- clean (0001) facet of Ru, reaction Ru(tmm)(CO)3 → C7H5O3Ru* + H* (by C-H scission; Ru(tmm)(CO)3 = tricarbonyl(trimethylenemethane)ruthenium) at a full inhibitor layer of FC6H4NH2 (bound by FC6H4NH2 → C6H5NF* + ½ H2; 2.5 per nm²), 1.57 nm² cell: rev-vdW-DF2//r2SCAN+rVV10 (remark: not checked against measurements; the top may be a constrained point on the way into the layer) transition-state energy (relative to the separated reactants) 0.99 eV, shift of the transition-state energy by the inhibitor (inhibited less uninhibited surface, each at its best site) 4.02 eV
- β-Si3N4(0001) terminated with 6.0 Cl/nm² and 6.0 NH/nm², tetrakis(ethylmethylamido)hafnium adsorbed, 1.50 nm² cell: r2SCAN+rVV10 shortest distance from the molecule's H to the surface's Cl 2.83 Å, net Bader charge of the adsorbed molecule 0.01 e
- clean (110) facet of W, dichlorobis(cyclopentadienyl)hafnium adsorbed on a full inhibitor layer of aniline (bound by aniline → C6H6N* + ½ H2; 2.7 per nm²), 1.48 nm² cell: transition-state theory on optB88-vdW//r2SCAN+rVV10 (remark: not checked against measurements; with estimated vibrations) Arrhenius activation energy of molecular desorption (250 °C) 0.91 eV, log10 of the rate constant of molecular desorption in s⁻¹ (150 °C) 6.8, log10 of the rate constant of molecular desorption in s⁻¹ (250 °C) 8.9, log10 of the rate constant of molecular desorption in s⁻¹ (350 °C) 10.3
- amorphous SiO2 surface with an OH density of 4.1 nm⁻², reaction O-[C3H9Si]* + Y(MeCp)3 → O-Y(MeCp)2* + [C3H9Si]MeCp (Y(MeCp)3 = tris(methylcyclopentadienyl)yttrium) at a full inhibitor layer of (dimethylamino)trimethylsilane (bound by SiMe3(NMe2) + H* → SiC3H9* + C2H7N; 2.8 per nm²), 1.45 nm² cell, gas at 10 Pa: transition-state theory on rev-vdW-DF2//r2SCAN+rVV10 (remark: not checked against measurements; a higher saddle may lie on the way; one patch of a glass that a learned potential made; the slab has a lower form; with estimated vibrations) log10 of the rate constant of the reaction from the adsorbed state in s⁻¹ (250 °C) -23.8
- amorphous HfO2 surface with an OH density of 6.7 nm⁻², reaction SiH3Cl → SiH3* + Cl*, 1.19 nm² cell: rev-vdW-DF2//r2SCAN+rVV10 (remark: not checked against measurements; one patch of a glass that a learned potential made; other bonds change too) reaction energy (from the separated reactants to the adsorbed products) -1.25 eV
- clean (100) facet of Cu, reaction MoCl5 → MoCl4* + Cl* at a full inhibitor layer of aniline (bound by aniline → C6H6N* + ½ H2; 3.9 per nm²), 1.01 nm² cell: rev-vdW-DF2//r2SCAN+rVV10 (remark: not checked against measurements; the inhibitors move aside, over an unknown barrier; the top may be a constrained point on the way into the layer) transition-state energy (relative to the separated reactants) 0.46 eV, shift of the transition-state energy by the inhibitor (inhibited less uninhibited surface, each at its best site) 3.42 eV
- clean (100) surface of TiN, reaction [C6H6N]* + ZnEt2 → Et* + [C6H6N]ZnEt (ZnEt2 = diethylzinc) at a full inhibitor layer of aniline (bound by aniline → C6H6N* + ½ H2; 4.5 per nm²), 1.78 nm² cell, gas at 10 Pa: transition-state theory on rev-vdW-DF2//r2SCAN+rVV10 (remark: not checked against measurements; from a constrained structure, not a true saddle; with estimated vibrations) Arrhenius activation energy of the reaction from the adsorbed state (250 °C) 2.19 eV, log10 of the rate constant of the reaction from the adsorbed state in s⁻¹ (250 °C) -7.8, log10 of the reverse rate constant in s⁻¹ (250 °C) 12.6, log10 of the reaction probability per collision (250 °C) -22.2
- amorphous MoO3 with an OH density of 4.1 nm⁻², as a model of native Mo oxide, tetrakis(dimethylamido)hafnium adsorbed on a full inhibitor layer of bis(dimethylamino)dimethylsilane (bound by SiMe2(NMe2)2 + H* → SiC4H12N* + C2H7N; 2.0 per nm²), less one molecule per cell,, 1.46 nm² cell, gas at 10 Pa: transition-state theory on optB88-vdW//r2SCAN+rVV10 (remark: not checked against measurements; its electronic state is in doubt; one patch of a glass that a learned potential made; with estimated vibrations) log10 of the equilibrium fractional coverage by the intact molecule, ignoring reactions (250 °C) 0.0